## BHCl* → BCl* + H* on Ru(0001)
r2SCAN+rVV10//rev-vdW-DF2 results
remark: the same calculation in rev-vdW-DF2 missed its lab check
transition-state energy relative to the adsorbed reactant: 0.08 eV

## CH3C(CH2)O* → CH3CCH2* + O* on Mo(110)
RPBE//rev-vdW-DF2 results
transition-state energy relative to the adsorbed reactant: 0.71 eV

## breakdown of RhCl(CO)2* into RhCl(CO)* and CO* on an Rh(111) surface carrying a preadsorbed Cl layer of 3.0 atoms per nm², slab cell with a surface area of 1.01 nm²
RPBE//rev-vdW-DF2 results
transition-state energy relative to the adsorbed reactant: 0.17 eV
reverse reaction barrier with respect to separately adsorbed products: 0.72 eV
transition-state energy relative to the gas-phase reactant: -1.48 eV
transition-state destabilisation relative to the clean surface, both energies referenced to the gas (positive = less stable): 0.19 eV

## the reaction NH2* → NH* + H* on Ir(211)
RPBE//rev-vdW-DF2 results
transition-state energy relative to the adsorbed reactant: 1.51 eV